Formula & Symmetry & System & Functional & Remark & Result \\
\hline
wurtzite GaN & P63mc & interstitial Ag, charge +2, spin 1/2, about Cs symmetry, nucleus: Ga with 4 N at 1.85 to 2.11 Å, 1 Ag at 2.35 Å and 3 Ga at 2.58 to 2.67 Å, part of the defect, 3.54 Å from the atom with the most spin & r²SCAN on HSE06 geometries & the isotropic part lacks core polarization; in a test radical the isotropic part was over 25% off the all-electron value & ⁶⁹Ga isotropic hyperfine coupling 22.1 MHz; dipolar hyperfine coupling T(⁶⁹Ga) (A∥ = A_iso + 2T) 0.56 MHz \\
hexagonal La2O3 & P-3m1 & Ge substituting for La complexed with Si substituting for La, charge state 0 & r2SCAN & such values missed their lab check, which had only other elements & initial-state La 3d BE shift vs. the perfect crystal (avg. of 2 atoms, 3.3 Å from defect center) 0.07 eV; initial-state La 3d BE shift vs. the perfect crystal (avg. of 2 atoms, 4.8 Å from defect center) 0.09 eV \\
adsorbed CH2CCHCCH on Al-terminated NiAl(100) & - & - & r²SCAN+rVV10//rev-vdW-DF2 & the same calculation in rev-vdW-DF2 missed its lab check & adsorption energy, with more negative values meaning stronger binding -4.85 eV; formation energy relative to CH4(g) and H2(g) 5.49 eV \\
shorted MIM capacitor with a wurtzite Al0.67Sc0.33N(0001) dielectric and Mo(110) electrodes & - & 8 cation planes thick, ordered alloy with zigzag chains of the rarer cation, bcc Mo strained to fit the film, abrupt single-domain model, with Al in place of the metal of the electrode's first plane at its top interface, polarized toward the top interface & r²SCAN+rVV10 & the same calculation in HSE06 missed its lab check; an electrode reconstructed & n-type SBH (polarization away from the interface) 1.05 eV; electron injection barrier at the electrode to which the polarization points 1.38 eV; φBp at the interface where P points from the electrode into the film 2.30 eV; hole barrier Φh at the interface with positive bound polarization charge 1.97 eV \\